Relaxed structures from a DFT study of interstitial H near the interface of Si3N4 on GaN(1-100)

They can include metastable forms and reference structures, such as a clean host or a free molecule. Learned potentials proposed many of the starting structures, and made any amorphous part.

A periodic cell (Ga160H37N300Si100, net moment 1 μB), relaxed in HSE06:
597
Lattice="12.7344 10.3688 0 -12.7344 10.3688 0 -0.7444 -0.0573 24.4299" pbc="T T T"
Ga 7.817 12.954 0.438
N 4.562 4.47 0.533
Ga -8.039 12.79 0.456
Ga -1.787 12.812 0.525
Ga 4.702 12.79 0.451
Ga -4.939 12.947 0.455
N 4.568 14.842 0.529
Ga -1.709 2.52 0.57
N 1.421 9.611 0.622
Ga 1.488 2.533 0.668
N -5.034 4.607 0.7
N 1.301 4.585 0.713
N -11.274 9.629 0.65
N -1.885 9.693 0.69
Ga 1.474 12.895 0.658
N -1.902 14.833 0.749
N -5.041 14.96 0.696
N 1.299 14.951 0.702
N -1.887 4.499 0.775
N -7.992 9.688 0.85
N 4.732 9.688 0.842
N 10.966 9.718 0.763
Ga -8.173 7.75 0.934
Ga -1.891 7.728 0.93
Ga 1.288 7.692 0.918
Ga 4.558 7.747 0.92
Ga 7.72 7.71 0.916
Ga -1.857 18.12 0.926
Ga 1.297 18.067 0.923
Ga -5.014 7.714 0.964
N 7.792 9.637 0.957
N -4.958 9.653 0.979
Ga -0.192 10.339 1.524
N -3.386 12.317 1.542
N 9.382 12.333 1.529
N -0.139 1.947 1.614
Ga 2.962 5.138 1.586
Ga 3.036 10.341 1.632
Ga 12.607 10.364 1.597
N -9.618 12.305 1.608
N -0.185 12.294 1.555
N 3.106 12.302 1.594
N -6.471 12.354 1.58
N 6.277 12.354 1.567
Ga 2.962 15.508 1.581
Ga -3.452 5.147 1.746
Ga 6.109 5.129 1.683
Ga -0.274 5.166 1.716
Ga -9.679 10.347 1.653
Ga -3.372 10.379 1.737
Ga 9.386 10.388 1.709
Ga -3.45 15.514 1.729
Ga -0.286 15.521 1.698
Ga 6.114 15.495 1.685
N -6.623 7.064 1.838
N 2.924 7.089 1.754
N 6.115 7.065 1.822
Ga -6.506 10.418 1.792
Ga 6.239 10.413 1.762
N -3.441 17.457 1.84
N 2.928 17.458 1.765
N -3.445 7.084 1.88
N -0.31 7.118 1.855
N -0.3 17.474 1.861
N 2.979 4.52 3.449
N -0.202 9.728 3.427
Ga -3.387 12.93 3.442
Ga -0.205 12.914 3.436
Ga 3.033 12.93 3.443
Ga 6.196 12.936 3.446
Ga 9.358 12.927 3.438
N 2.978 14.884 3.442
Ga -0.185 2.558 3.471
Ga 3.036 2.565 3.455
N -0.231 4.509 3.532
N -9.741 9.704 3.487
N 2.985 9.705 3.469
N 9.372 9.723 3.539
Ga -6.543 12.942 3.455
N -6.598 14.881 3.507
N -3.422 14.872 3.538
N -0.235 14.865 3.515
N 6.137 14.877 3.509
N -0.177 20.091 3.469
N -3.42 4.5 3.551
Ga 2.949 7.741 3.569
Ga -6.597 7.751 3.622
Ga -0.249 7.769 3.627
Ga 6.142 7.755 3.604
Ga 9.319 7.759 3.622
N -6.558 9.715 3.587
N -3.371 9.719 3.555
N 6.18 9.718 3.566
Ga -0.241 18.132 3.632
Ga 2.95 18.107 3.579
Ga -3.416 7.756 3.65
N -1.784 1.933 4.4
N 1.425 1.938 4.394
Ga 1.384 5.15 4.417
Ga 4.546 5.159 4.432
Ga -11.332 10.354 4.412
Ga -1.766 10.353 4.427
Ga 1.386 10.352 4.381
Ga 4.567 10.351 4.43
Ga 10.972 10.352 4.428
N -8.128 12.304 4.416
N -4.963 12.306 4.41
N -1.791 12.301 4.391
N 1.409 12.305 4.367
N 4.604 12.302 4.404
N 7.776 12.304 4.405
Ga 1.38 15.51 4.407
Ga 4.545 15.522 4.431
Ga -1.819 5.149 4.47
Ga -5.011 5.153 4.464
N -8.199 7.108 4.5
N -5.014 7.105 4.53
N -1.825 7.105 4.537
N 1.364 7.108 4.483
N 4.537 7.113 4.488
N 7.724 7.11 4.514
Ga -8.167 10.352 4.45
Ga -4.963 10.357 4.472
Ga 7.776 10.355 4.456
Ga -5.009 15.527 4.457
Ga -1.819 15.516 4.458
N -1.83 17.472 4.525
N 1.366 17.468 4.491
N -11.346 9.702 6.25
N 1.382 9.707 6.228
Ga 1.394 12.93 6.235
Ga -1.794 2.556 6.264
Ga 1.4 2.564 6.253
N -5.006 4.515 6.293
N -1.818 4.507 6.302
N 1.389 4.517 6.264
N 4.559 4.525 6.272
Ga -5.008 7.749 6.344
Ga -1.823 7.743 6.348
Ga 1.371 7.747 6.306
Ga -8.186 7.752 6.324
Ga 4.55 7.756 6.313
Ga 7.73 7.752 6.332
N -8.181 9.71 6.277
N -4.976 9.706 6.286
N -1.777 9.702 6.265
N 4.553 9.713 6.261
N 7.759 9.707 6.274
N 10.957 9.701 6.267
Ga -8.152 12.942 6.266
Ga -4.977 12.938 6.268
Ga -1.793 12.926 6.257
Ga 4.581 12.939 6.257
Ga 7.758 12.935 6.265
N -5.005 14.886 6.287
N -1.817 14.876 6.293
N 1.387 14.882 6.256
N 4.558 14.891 6.272
Ga -1.824 18.11 6.34
Ga 1.372 18.11 6.312
N -0.19 1.92 7.193
Ga -3.418 5.142 7.229
Ga -0.21 5.138 7.2
Ga 2.974 5.158 7.208
N -6.601 7.114 7.249
N -3.423 7.096 7.248
N -0.218 7.094 7.22
N 2.96 7.113 7.22
N 6.136 7.117 7.238
Ga -12.923 10.333 7.194
Ga -9.772 10.348 7.19
Ga -3.375 10.339 7.176
Ga -0.188 10.335 7.189
Ga 2.96 10.349 7.173
Ga 9.358 10.338 7.173
Ga -6.577 10.356 7.17
Ga 6.157 10.356 7.16
N -9.747 12.305 7.195
N -6.568 12.311 7.21
N -3.382 12.294 7.193
N -0.191 12.29 7.186
N 2.982 12.305 7.183
N 6.164 12.311 7.206
N 9.35 12.293 7.196
Ga -6.589 15.531 7.22
Ga -3.416 15.512 7.223
Ga -0.21 15.505 7.195
Ga 2.971 15.522 7.206
Ga 6.143 15.528 7.224
N -3.423 17.466 7.243
N -0.221 17.461 7.219
N 2.958 17.476 7.229
N -0.209 4.486 9.035
Ga -0.24 7.725 9.044
Ga 2.957 7.757 9.044
N -9.77 9.71 9.019
N -6.58 9.724 8.98
N -3.387 9.68 8.985
N -0.178 9.682 9.024
N 2.965 9.713 9.007
N 6.155 9.726 8.972
N 9.345 9.68 8.983
Ga -3.385 12.921 9.049
Ga -0.188 12.903 9.048
Ga -9.747 12.952 9.04
Ga 2.986 12.951 9.032
N -0.207 14.855 9.031
Ga -0.241 18.092 9.045
N -0.181 20.049 9.029
Ga -0.19 2.534 9.053
Ga -3.387 2.551 9.051
N -3.44 4.5 9.067
N 2.987 4.532 9.053
Ga -3.448 7.725 9.08
Ga -9.779 7.753 9.052
Ga -6.6 7.767 9.08
Ga 6.137 7.769 9.07
Ga -6.567 12.961 9.067
Ga 6.166 12.96 9.065
N -6.586 14.905 9.058
N -3.437 14.869 9.061
N 2.986 14.9 9.053
N 6.147 14.903 9.063
Ga -3.446 18.094 9.075
N -1.841 7.047 9.939
N 1.356 7.093 9.943
Ga -4.975 10.35 9.875
Ga -1.796 10.288 9.91
Ga 7.758 10.35 9.874
Ga 10.935 10.287 9.911
Ga -8.164 10.399 9.876
Ga 4.572 10.401 9.869
Ga -1.821 15.462 9.948
N -1.842 17.415 9.94
N -1.786 1.874 9.972
N 1.421 1.906 9.993
Ga -1.823 5.093 9.951
Ga 1.379 5.132 9.96
Ga -5.025 5.153 10.046
Ga 4.58 5.175 10.011
N -8.199 7.126 9.99
N -5.039 7.105 10.042
N 4.539 7.128 9.979
N 7.696 7.106 10.035
Ga -11.336 10.319 9.995
Ga 1.401 10.322 9.99
N -1.782 12.244 9.968
N -4.969 12.313 9.996
N 1.422 12.277 9.991
N 7.763 12.313 9.998
N -8.175 12.358 10.01
N 4.558 12.36 10.008
Ga -5.022 15.523 10.04
Ga 1.38 15.5 9.962
Ga 4.578 15.542 10.017
N 1.353 17.46 9.95
N -4.977 9.683 11.641
N 7.757 9.682 11.64
N -8.12 9.775 11.647
N 4.618 9.78 11.641
Ga 1.295 7.734 11.749
N -1.786 9.584 11.69
N 10.943 9.583 11.691
Ga -1.764 2.454 11.83
Ga 1.456 2.519 11.836
N -1.837 4.396 11.754
N 1.403 4.464 11.781
Ga -1.904 7.641 11.761
Ga -8.251 7.819 11.792
Ga 4.487 7.823 11.78
Ga -1.76 12.825 11.826
Ga 1.459 12.893 11.836
N -1.834 14.768 11.752
N 1.404 14.837 11.785
Ga -1.904 18.009 11.765
Ga 1.294 18.1 11.757
N -5.08 4.545 11.909
N 4.608 4.614 11.876
Ga -5.085 7.761 11.9
Ga 7.651 7.76 11.893
N -11.305 9.688 11.857
N 1.434 9.692 11.852
Ga -8.169 13.035 11.874
Ga -4.936 12.961 11.858
Ga 4.567 13.038 11.874
Ga 7.796 12.961 11.862
N -5.076 14.914 11.901
N 4.608 14.985 11.885
Ga -6.51 10.411 12.548
N -0.303 6.956 12.626
Ga -3.375 10.143 12.621
Ga 9.357 10.141 12.625
Ga 6.227 10.412 12.551
N -6.56 12.333 12.648
N -0.304 17.328 12.638
Ga -0.237 4.957 12.706
N 2.855 7.097 12.696
Ga -12.967 10.242 12.75
Ga -0.227 10.247 12.749
N 6.172 12.333 12.651
Ga -0.237 15.33 12.708
N 2.85 17.468 12.714
N -0.1 1.848 12.752
Ga -3.405 4.955 12.789
Ga 2.941 5.162 12.754
N -3.467 6.939 12.765
Ga -9.601 10.326 12.764
Ga 3.138 10.334 12.762
N -3.352 12.103 12.787
N 9.379 12.101 12.793
N -0.096 12.222 12.752
Ga -3.404 15.325 12.786
Ga 2.941 15.534 12.765
N -3.469 17.307 12.766
N -6.736 7.369 12.942
N 6.001 7.367 12.93
Ga -6.618 5.3 13.047
Ga 6.118 5.295 13.03
N -9.705 12.287 12.974
N 3.033 12.298 12.982
H -6.567 12.511 13.652
H 6.165 12.512 13.655
N -8.898 9.162 14.142
N 3.845 9.161 14.13
H -0.77 9.885 14.141
H -0.778 20.245 14.14
Si -10.073 7.981 14.24
Si 2.669 7.98 14.217
N -3.777 9.194 14.203
N 8.96 9.192 14.209
N -0.311 4.042 14.348
Si -0.302 7.417 14.29
Si 5.456 8.547 14.349
Si -0.305 17.786 14.304
N -3.443 3.878 14.37
N 3.161 4.329 14.397
Si -3.463 7.539 14.442
Si -7.287 8.553 14.36
N -6.368 9.967 14.374
N 6.375 9.961 14.379
N -3.439 14.247 14.367
N -0.314 14.418 14.352
N 3.165 14.72 14.417
Si -3.467 17.903 14.444
Si -3.157 2.189 14.513
Si -0.11 2.381 14.457
Si -3.154 12.559 14.507
Si -0.108 12.757 14.458
N 1.054 8.448 14.597
Si -9.834 13.018 14.643
N 1.047 18.82 14.62
Si 2.906 13.037 14.651
N -1.857 7.508 14.954
N -6.727 15.35 14.975
N 6.009 15.372 14.997
N -1.863 17.865 14.962
N -1.571 1.777 15.123
N -1.569 12.148 15.12
Si -4.86 10.037 15.184
Si 7.881 10.033 15.198
N 1.394 2.135 15.392
N 0.283 6.289 15.415
N 1.395 12.523 15.396
N 0.28 16.662 15.435
Si 4.463 4.407 15.505
N -4.323 6.32 15.489
H -1.562 11.23 15.544
Si 4.467 14.799 15.532
N -4.33 16.679 15.489
H -1.564 0.862 15.554
N -4.152 11.594 15.623
N 8.587 11.59 15.637
N 2.867 7.156 15.681
N 5.57 7.567 15.746
N 2.86 17.535 15.712
Si -0.366 4.826 15.845
N -7.173 7.58 15.764
N -8.481 13.011 15.806
N 4.26 13.031 15.813
Si -3.565 4.682 15.852
H -1.796 7.281 15.938
Si -3.566 15.046 15.851
Si -0.37 15.196 15.853
H -1.807 17.634 15.946
Si -5.986 6.309 16.038
Si 6.736 6.283 16.017
Si 1.266 7.454 16.083
Si 1.255 17.831 16.111
H -5.419 13.88 16.446
N -1.966 4.863 16.502
N -5.044 9.038 16.542
H 7.319 13.887 16.454
N -1.97 15.221 16.511
N 7.702 9.031 16.558
Si -8.552 7.127 16.708
Si 4.187 7.108 16.679
H -6.019 8.79 16.675
H 6.731 8.759 16.67
N -4.49 3.557 16.877
N 4.233 5.36 16.947
N -10.538 10.476 16.934
N 2.208 10.488 16.897
N -4.495 13.922 16.873
N 4.253 15.75 16.991
Si 1.6 1.758 17.14
H 1.585 4.855 17.091
Si 1.605 12.135 17.14
H 1.567 15.24 17.119
N 0.644 4.501 17.222
N 0.632 14.868 17.236
Si -4.096 12.248 17.289
Si 8.646 12.253 17.302
N 0.769 8.039 17.549
Si -8.338 12.597 17.473
Si 4.407 12.615 17.476
H -2.842 9.783 17.599
N 0.75 18.403 17.583
H 9.895 9.743 17.666
N 6.556 6.232 17.878
N -6.139 6.261 17.9
Si -11.736 9.731 17.886
Si 1.018 9.732 17.852
N -0.709 9.958 17.939
N -0.728 20.337 17.948
Si 8.506 9.45 17.983
Si -4.22 9.468 17.95
N 4.762 10.97 18.025
Si -1.886 5.356 18.109
N -8.922 8.106 18.099
N 3.825 8.092 18.068
Si -9.347 9.844 18.14
Si 3.409 9.842 18.088
N -7.987 10.964 18.051
N -9.908 12.892 18.141
N 2.833 12.896 18.144
Si -1.89 15.711 18.119
Si 5.309 5.058 18.226
N -7.139 13.643 18.233
N 5.608 13.664 18.239
N 0.229 2.011 18.266
N -2.647 2.131 18.288
N -1.849 7.049 18.297
N -5.02 11.036 18.29
N 7.727 11.033 18.307
N 0.225 12.371 18.273
N -2.65 12.482 18.276
Si 5.356 15.465 18.256
N -1.867 17.407 18.303
Si -0.672 8.224 18.458
Si -0.706 18.601 18.47
Si -1.239 1.08 18.718
Si 0.37 3.711 18.717
Si -1.248 11.422 18.707
Si 0.359 14.071 18.727
H 2.21 6.25 18.813
H 2.32 16.547 18.846
N -3.408 5.14 18.97
N 8.413 8.045 19.003
N -4.29 8.079 18.965
Si -6.544 10.641 19.024
Si 6.192 10.647 19.014
N -3.419 15.488 18.969
N -1.159 4.247 19.217
Si 6.798 7.478 19.212
N 2.075 9.843 19.231
N -1.171 14.594 19.236
Si -5.89 7.508 19.275
N -10.701 9.841 19.277
Si -2.764 3.536 19.418
Si -3.209 6.846 19.389
Si 3.346 6.977 19.376
N -6.709 9.003 19.398
N 6.03 9.002 19.373
Si -2.779 13.884 19.407
Si -3.217 17.188 19.408
Si 3.385 17.367 19.417
N 4.605 5.755 19.64
N 4.746 16.231 19.713
Si 2.749 2.874 19.865
N 1.568 4.17 19.921
H -5.213 4.344 19.877
Si -6.946 13.131 19.906
Si 5.796 13.145 19.907
Si 2.753 13.261 19.863
N 1.558 14.54 19.923
H -5.22 14.688 19.862
H 5.225 8.91 19.982
N -0.162 8.372 20.067
H -7.401 8.931 20.137
N -0.233 18.767 20.09
N -1.7 10.83 20.358
N 11.079 10.91 20.377
Si 1.467 8.925 20.512
N -6.713 11.537 20.509
N 6 11.541 20.497
N -8.429 13.603 20.519
N 4.312 13.643 20.503
Si -11.329 8.917 20.555
N -5.77 14.196 20.568
N 6.982 14.195 20.573
N -9.983 7.812 20.814
N 2.795 7.818 20.798
H -0.55 3.499 20.918
N 6.586 7.06 20.88
N -3.282 13.198 20.931
N -3.237 2.87 20.965
N -2.765 6.89 21.007
N -5.86 7.229 21.003
N -10.578 12.16 21.034
N 2.113 12.183 21.002
H -0.668 13.724 20.957
N -2.728 17.228 21.012
Si 4.728 4.785 21.089
H 6.841 6.118 21.138
Si 4.761 15.176 21.114
H -2.053 6.187 21.212
Si -0.875 9.51 21.157
H -1.992 16.548 21.203
Si -0.958 19.91 21.176
H -5.789 6.267 21.295
N -0.523 2.622 21.413
H 2.767 11.51 21.372
Si 1.735 4.986 21.469
H -9.829 11.663 21.503
N -0.64 12.9 21.545
Si 1.739 15.341 21.475
Si -1.992 1.819 21.572
Si -2.118 12.075 21.555
N 0.68 9.786 21.797
Si -4.698 3.236 21.875
N 3.332 5.232 21.881
N -12.15 9.684 21.898
Si -4.709 13.597 21.867
N 3.338 15.582 21.888
Si 0.949 12.678 22.148
Si 0.995 2.344 22.151
Si 6.635 8.095 22.296
Si -6.843 11.378 22.296
Si 5.865 11.361 22.277
N 1.14 6.392 22.359
Si -2.959 7.828 22.386
Si -5.799 8.266 22.443
N 10.662 9.211 22.432
N 1.145 16.74 22.377
Si -3.046 18.17 22.373
H -1.15 3.92 22.458
Si 2.607 7.433 22.49
N 8.219 8.597 22.539
N -1.764 9.061 22.525
H -1.175 14.262 22.482
Si 2.596 17.818 22.509
N -4.224 9.032 22.648
N 5.625 9.536 22.594
N 1.244 3.93 22.697
N -6.992 9.589 22.672
N 1.209 14.271 22.667
N -7.184 15.161 22.667
N 5.578 15.231 22.677
N -4.283 4.598 22.871
N -1.272 4.843 22.879
N -5.611 12.471 22.904
N 7.106 12.472 22.882
N -4.289 14.971 22.852
N -1.283 15.204 22.873
N -10.055 9.197 23.087
N 2.65 9.159 23.11
N -2.599 11.69 23.194
N -2.222 1.505 23.266
N -8.302 11.625 23.3
N 4.428 11.613 23.303
Si 0.338 5.199 23.449
Si 4.064 5.281 23.43
Si -2.903 10.021 23.385
Si -11.523 10.087 23.408
Si 1.19 10.069 23.381
Si 0.329 15.544 23.436
Si 4.073 15.67 23.434
Si -5.739 5.333 23.524
Si -8.551 9.922 23.527
Si 4.141 9.914 23.514
Si -5.769 15.638 23.507
N 1.039 1.401 23.557
Si -2.776 5.161 23.587
N -5.841 7.03 23.648
N 6.773 6.968 23.612
Si 9.928 10.292 23.552
H 8.494 10.562 23.592
N 1.011 11.747 23.561
Si -2.781 15.536 23.58
N -2.841 6.823 23.731
N -9.003 6.932 23.679
N 3.744 6.92 23.667
N -2.803 17.206 23.733
H 0.012 6.814 24.095
H 0.032 17.231 24.08
H 7.05 9.821 24.397
H -5.761 9.85 24.425
